{"formula": "(11-20) BaCuZn2 surface", "sg": "R-3m", "case": "6.4 Å thick film", "xc": "r²SCAN", "mean distance to the nearest neighbour [Å]": 2.674, "distance between the film's outermost nuclei [Å]": 5.026, "shortest distance between two atoms [Å]": 2.432}
{"formula": "Sc5ZrSb6", "sg": "C2/m", "case": "(010) surface, 18.4 Å film", "xc": "N12", "work function [eV]": 3.6}
{"formula": "Al3Pt5", "sg": "Pbam", "case": "point defect Co_Pt (next to 5 Al and 7 Pt), substitution level 1/20", "xc": "HSE", "remark": "doubtful: it includes the strain energy of another functional's geometry", "substitution energy [eV]": 1.6}
{"formula": "orthorhombic CuO2Sr", "case": "point defect Hf_Cu, substitution level 1/8", "xc": "r²SCAN", "density of states within about 0.4 eV of the Fermi level [states/eV per atom]": 0.288}
{"formula": "CoIn5", "sg": "I4/mcm", "xc": "HSE", "theoretical band gap [eV]": 0.0}
{"formula": "(0001) Ir surface", "sg": "P6_3/mmc", "case": "6.6 Å thick film", "xc": "PET-MAD-S 1.6 (machine-learned potential)", "surface energy [J/m²]": 2.6}
{"formula": "(1 0 0) LuSn2Zn surface", "sg": "P4/nmm", "case": "6.4 Å thick film", "xc": "LDA", "density of states within about 0.2 eV of the Fermi level [states/eV per atom]": 0.669}
{"formula": "AuPt6Rh", "sg": "P4/mmm", "xc": "GGA-PBEsol", "density of states within about 0.4 eV of the Fermi level [states/eV per atom]": 1.463}
{"formula": "AlN2Sc", "sg": "Pm", "case": "point defect Va_Al (q = 0) (site 4 of 4), 32 atoms per supercell", "xc": "HSE", "theoretical widest gap near the Fermi level [eV]": 1.501, "theoretical gap between filled and empty levels [eV]": 0.404, "net spin moment of the cell [μB]": 3, "largest spin moment on one atom [μB]": 0.617}
{"formula": "Ca2HfZrSb4", "sg": "P2/m", "case": "neutral Hf-on-Ca antisite (site 1 of 2), 32-atom cell, from the pure elements", "xc": "r²SCAN", "formation energy [eV]": 1.8}
{"formula": "(0 0 1) CeSb surface", "sg": "Fm-3m", "case": "15.7 Å thick film", "xc": "GGA-PBEsol", "remark": "doubtful", "mean distance to the nearest neighbour [Å]": 3.100, "distance between the film's outermost nuclei [Å]": 12.71, "shortest distance between two atoms [Å]": 3.053}
{"formula": "PtRh3Y4", "sg": "P4/mmm", "case": "point defect Pd_Pt, substitution level 1/4", "xc": "r2SCAN+SOC", "density of states within about 0.4 eV of the Fermi level [states/eV per atom]": 0.470}